Simulation summary

When perovskite SrTiO$_3$:Sc,Nb (1 Sc_Ti + 1 Nb_Ti per 4 f.u.) (most favorable arrangement found, cell and ions relaxed, space group P1, referred to pseudo-cubic axes a ≤ b ≤ c) is calculated with DFT-PBEsol (remark: not checked against measurements; functionals disagree on how polar it is; the cell is polar, so this may be a frozen ferroelectric's response; omits the quantum motion that keeps real SrTiO3 non-polar; includes local shifts around the defects), the ionic polarization from formal charges is 9.9 μC/cm². We ran r2SCAN+rVV10 on wurtzite Al0.75Sc0.25N with Y on 4.17% of the cation sites (stress-free, one quasi-random Al34Sc12Y2N48 cell, uniform polarization reversal through the layered hexagonal structure) (remark: not checked against measurements) and found that its switching barrier is 130.9 meV per formula unit and its energy of the reversed state relative to the start, with the dopants left in place is 7.6 meV per formula unit. When Cu on Mo's site in Mo2C (space group Pbcn) is calculated with PBEsol on r2SCAN geometries (remark: not checked against measurements), the solution energy (against bulk Cu and bulk Mo) is 1.81 eV. When an O atom (bonded to 1 In and 2 Ga at 1.87 to 2.06 Å) in amorphous indium-gallium oxide (1:2 In:Ga) (sample 1, generated by quenching, no defect introduced) is calculated with DFT-r2SCAN (remark: such values missed their lab check; a learned potential made the glass), the quadrupole coupling C_Q of ¹⁷O is 4.49 MHz and the field-gradient asymmetry η is 0.65. We ran r2SCAN-D4/SMD//B3LYP-D4 with no outer waters on the aqueous-phase displacement of H$_2$O from the [YF(H$_2$O)$_7$]²⁺ ion by F⁻ to form [YF$_2$(H$_2$O)$_6$]⁺ (remark: the same calculation in ωB97M-V/SMD missed its lab check; the method's mean absolute error on like measurements is 8.8 log units) and found that its log10 of the binding constant at 25 °C is 16.8. When hydrogen interstitial (H_i) in amorphous In-Ga oxide with In:Ga = 3:1 (q = -1, hydroxyl, r(O–Ga) = 1.91 Å, r(O–In) = 2.23 Å, r(H···O) = 1.54 Å for the next-nearest O) is calculated with DFT-r2SCAN (remark: a learned potential made the glass; this method's wavenumbers just missed their lab check), the harmonic O-H stretch wavenumber is 3068 cm-1, the O-H bond length is 0.995 Å and the Bader charge of H is 0.62 e. When substitutional Zn at the Ir site 0.6 Å below the Si-terminated IrSi(011) surface (indexed with b < a < c) is calculated with rev-vdW-DF2 (remark: this method missed its lab check on pure metals; reference state: a whole plane shifted sideways, so it may depend on the slab's size), the segregation energy (from the like site 3.5 Å deep, negative if this site is favored) is -0.25 eV. When tricarbonyl(cycloheptatriene)molybdenum adsorbed on a full inhibitor layer of bis(dimethylamino)dimethylsilane (bound by SiMe2(NMe2)2 + H* → SiC4H12N* + C2H7N; 1.8 per nm²) on amorphous Al$_2$O$_3$ surface with an OH density of 7.2 nm⁻² (supercell area of 1.11 nm²) is calculated with transition-state theory on optB88-vdW//r2SCAN+rVV10 (remark: not checked against measurements; one patch of a glass that a learned potential made; the slab has a lower form; with estimated vibrations), the Arrhenius activation energy of molecular desorption (250 °C) is 0.75 eV, the log10 of the rate constant of molecular desorption in s⁻¹ (150 °C) is 9.0, the log10 of the rate constant of molecular desorption in s⁻¹ (250 °C) is 10.8 and the log10 of the rate constant of molecular desorption in s⁻¹ (350 °C) is 11.9.